Calculations on the aqueous cleavage of the Ge-Si bond of Ge(OSiH3)3-SiH3 (a cluster model of SiGe under its native oxide) by F⁻ (3 added explicit waters, c(etchant) = 1 mol/L, along the associative path) with ωB97M-V/SMD//B3LYP-D4 (remark: this method missed its lab check) yield an E_elec(RC) rel. to isolated reactants of -39.1 kJ mol⁻¹, a ΔE_el(separated reactants → intermediate adduct) of -64.5 kJ mol⁻¹, an electronic energy of the second transition state relative to the separated reactants (Ge-O forms, Ge-Si breaks and H transfer) of 85.0 kJ/mol and an electronic energy of the product complex relative to the isolated reactants of -85.4 kJ mol⁻¹. With ωB97M-V/SMD//B3LYP-D4, we obtain for the aqueous cleavage of the Si-F bond of Si(OSiH3)2(OH)-F (a cluster model of fluorinated SiO2) by acid hydrolysis with H3O⁺ (3 added explicit waters, c(etchant) = 1 mol/L, along the associative path) (remark: this method missed its lab check; probably too high, as the hydronium must stay beside the bond) an E_elec(RC) rel. to isolated reactants of -33.4 kJ mol⁻¹, an electronic energy of the first transition state (Si-O bond formation) relative to the separated reactants of -5.7 kJ mol⁻¹, a ΔE_el(separated reactants → intermediate adduct) of -17.1 kJ mol⁻¹, an electronic energy of the second transition state (Si–F bond breaking with hydrogen transfer) with respect to the isolated reactants of 37.6 kJ mol⁻¹ and an electronic energy of the product complex relative to the isolated reactants of -3.5 kJ mol⁻¹. Calculations on aqueous Si-H hydrolysis of the SiGeSn model cluster Si(SiH3)(SnH3)(OH)-H by H2O (direct mechanism in pure water, no adduct, 3 extra explicit H2O) with ωB97M-V/SMD//B3LYP-D4 (remark: this method missed its lab check) yield an E_elec(RC) rel. to isolated reactants of -36.6 kJ mol⁻¹, an electronic energy of the transition state relative to the separated reactants (Si-O forms, Si-H breaks and 3 H transfers) of 71.7 kJ/mol and an electronic energy of the product complex relative to the isolated reactants of -84.6 kJ mol⁻¹. Calculations on Si–H oxidation in Si(GeH3)2(SiH3)–H (SiGe model cluster) by HO2⁻(aq) (stepwise oxidation mechanism, 3 additional explicit waters, etchant concentration 1 mol/L) with ωB97M-V/SMD//B3LYP-D4 (remark: this method missed its lab check) yield an E_elec(RC) rel. to isolated reactants of -32.3 kJ mol⁻¹, an electronic energy of the first transition state (Si-O bond formation) relative to the separated reactants of -23.5 kJ mol⁻¹, a ΔE_el(separated reactants → intermediate adduct) of -38.4 kJ mol⁻¹ and an electronic energy of the product complex relative to the isolated reactants of -463.7 kJ mol⁻¹. With ωB97M-V/SMD//B3LYP-D4, we obtain for the acid hydrolysis of the Si–Br bond in Si(SiH3)3–Br (a cluster model of halogen-etched silicon) by H3O⁺ in aqueous solution (3 added explicit waters, c(etchant) = 1 mol/L, along the associative path) (remark: this method missed its lab check; a structure keeps a stray imaginary mode; probably too high, as the hydronium must stay beside the bond) an E_elec(RC) rel. to isolated reactants of -20.4 kJ mol⁻¹. With ωB97M-V/SMD//B3LYP-D4, we obtain for the reaction Si(SiH3)2(OH)-SiH3 + F⁻ (Si-Si cleavage, aqueous, Si cluster model) (no further explicit waters, etchant at 1 mol/L, associative path) (remark: this method missed its lab check; with so few waters the separated reactants lie too high, so the etchant seems too reactive) an E_elec(RC) rel. to isolated reactants of -58.1 kJ mol⁻¹, an electronic energy of the first transition state (Si-F bond formation) relative to the separated reactants of -47.9 kJ mol⁻¹, a ΔE_elec of the first intermediate (adduct) vs. separated reactants of -75.7 kJ mol⁻¹, a ΔE‡_elec (separated reactants → TS2, Si–Si bond rupture) of -40.3 kJ mol⁻¹, an electronic energy of the second intermediate (bond cleaved, new group on the central atom) relative to the separated reactants of -47.5 kJ mol⁻¹ and an electronic energy of TS3 (H transfer) relative to the separated reactants of -36.4 kJ mol⁻¹. Calculations on the aqueous cleavage of the Si-N bond of Si(NH2)(OH)2-NH2 (a cluster model of silicon nitride) by water (helped by H3PO4) (3 further explicit waters, etchant at 1 mol/L, associative path) with ωB97M-V/SMD//B3LYP-D4 (remark: this method missed its lab check) yield an E_elec(RC) rel. to isolated reactants of -77.2 kJ mol⁻¹, an electronic energy of the first transition state (Si-O bond formation) relative to the separated reactants of -70.2 kJ mol⁻¹, a ΔE_elec of the first intermediate (adduct) vs. separated reactants of -92.9 kJ mol⁻¹, a second-step (H transfer) transition-state electronic energy relative to the reactants at infinite separation of -80.5 kJ mol⁻¹, an electronic energy of the second intermediate (adduct) relative to the isolated reactants of -89.1 kJ mol⁻¹ and a TS3 electronic energy relative to the sum of the isolated reactant energies (2-fold H transfer) of -71.8 kJ mol⁻¹. Calculations on Ge–Si bond oxidation in Ge(SiH3)2F-SiH3 (SiGe cluster model) by aqueous H2O2 (stepwise oxidation mechanism, 3 additional explicit waters, etchant concentration 1 mol/L) with ωB97M-V/SMD//B3LYP-D4 (remark: this method missed its lab check) yield an E_elec(RC) rel. to isolated reactants of -34.7 kJ mol⁻¹, an E_elec rel. to isolated reactants (TS1, Si-O formation, 2 × H transfer) of 31.8 kJ mol⁻¹, an electronic energy of the intermediate relative to the separated reactants (with the bond whole) of 24.8 kJ/mol, an electronic energy of the second transition state relative to the separated reactants (Ge-O forms, Ge-Si breaks, O-O breaks and 2 H transfers) of 40.2 kJ/mol and an electronic energy of the product complex relative to the isolated reactants of -482.2 kJ mol⁻¹. Calculations on Si-O bond breaking by HCl(aq) in SiO2 modeled as a Si(OSiH3)2F-OSiH3 cluster (reactants plus 3 explicit H2O, preformed etchant complex conc. 1 M, associative mechanism) with ωB97M-V/SMD//B3LYP-D4 (remark: this method missed its lab check) yield an E_elec(RC) rel. to isolated reactants of -39.2 kJ mol⁻¹, an electronic energy of the first transition state (Si-Cl bond formation) relative to the separated reactants of 9.8 kJ mol⁻¹, a ΔE_el(separated reactants → intermediate adduct) of 10.1 kJ mol⁻¹, an electronic energy of the second transition state (Si–O bond breaking with hydrogen transfer) with respect to the isolated reactants of 35.5 kJ mol⁻¹ and an electronic energy of the product complex relative to the isolated reactants of 22.9 kJ mol⁻¹. With ωB97M-V/SMD//B3LYP-D4, we obtain for the aqueous cleavage of the Hf-O bond of Hf(OH)3-OY(OH)2(H2O) (a cluster model of doped or mixed HfO2) by water (model with 3 extra explicit waters, bond hydrolysis in pure water) (remark: this method missed its lab check; includes the metal's uptake of water; the metal may hold too few waters; forms with a further bridge, which can be much lower, were left out) an E_elec(RC) rel. to isolated reactants of -165.2 kJ mol⁻¹, a transition-state electronic energy for Hf–O bond cleavage relative to separated reactants of -113.0 kJ mol⁻¹ and an electronic energy of the product complex relative to the isolated reactants of -122.7 kJ mol⁻¹. Calculations on the Si–N scission reaction between F⁻ and a water-solvated silicon nitride cluster (SiF3-NHSiH3) (3 added explicit waters, c(etchant) = 1 mol/L, along the associative path) with ωB97M-V/SMD//B3LYP-D4 (remark: this method missed its lab check) yield an E_elec(RC) rel. to isolated reactants of -35.4 kJ mol⁻¹, a ΔE_elec of the first intermediate (adduct) vs. separated reactants of -105.5 kJ mol⁻¹, an E_elec of the Si–O bond-forming transition state TS2 relative to the sum of the isolated reactant energies of -76.4 kJ mol⁻¹, an electronic energy of the second intermediate (adduct) relative to the isolated reactants of -83.9 kJ mol⁻¹, a TS3 electronic energy relative to the sum of the isolated reactant energies (2-fold H transfer) of -58.7 kJ mol⁻¹ and an electronic energy of adduct INT3 minus the sum of the electronic energies of the isolated reactants of -139.7 kJ mol⁻¹. Calculations on the H3PO4-assisted aqueous-phase reaction Ge(GeH3)(OH)2-GeH3 + H2O (Ge–Ge cleavage, Ge cluster model) (reactants plus 3 explicit H2O, etchant conc. 1 M, direct non-adduct route) with ωB97M-V/SMD//B3LYP-D4 (remark: this method missed its lab check) yield an E_elec(RC) rel. to isolated reactants of -56.9 kJ mol⁻¹, an electronic energy of the first transition state relative to the separated reactants (Ge-O forms, Ge-Ge breaks and H transfer) of 80.9 kJ/mol, an E_el(INT, bond broken, new group on the center) − E_el(separated reactants) of 75.3 kJ mol⁻¹, a ΔE_elec of transition state TS2 (2-fold H transfer) vs. separated reactants of 93.7 kJ mol⁻¹ and an electronic energy of the product complex relative to the isolated reactants of -41.3 kJ mol⁻¹.